Simulation summary

## Pd3Ge [Cmcm]
r2SCAN results
imaginary part of the interband dielectric function at 3 eV: 9.2
imaginary part of the interband dielectric function at 5 eV: 6.0

## MgIr$_4$Al$_3$ [P4/mmm, #123]
r2SCAN results
imaginary part of the interband dielectric function at 0.5 eV: 24
imaginary part of the interband dielectric function at 0.75 eV: 14
imaginary part of the interband dielectric function at 1 eV: 9.0
imaginary part of the interband dielectric function at 1.25 eV: 8.4
imaginary part of the interband dielectric function at 1.5 eV: 13
imaginary part of the interband dielectric function at 2 eV: 14

## ScAg$_3$In [Cmcm, #63]
r2SCAN results
imaginary part of the interband dielectric function at 3 eV: 16
imaginary part of the interband dielectric function at 5 eV: 6.4

## Ta$_5$Ir$_4$Au [P4/mmm, #123]
r2SCAN results
imaginary part of the interband dielectric function at 0.5 eV: 77
imaginary part of the interband dielectric function at 0.75 eV: 32
imaginary part of the interband dielectric function at 1 eV: 23
imaginary part of the interband dielectric function at 1.25 eV: 16
imaginary part of the interband dielectric function at 1.5 eV: 11
imaginary part of the interband dielectric function at 2 eV: 14